When Cd2SbAsBr2 in No. 6 is calculated with DFT (LDA) (remark: doubtful: it includes the strain energy of another functional's geometry), the ΔH_mix relative to CdSbBr (P21/m) and CdAsBr (P21/m) is -6.724 meV per atom.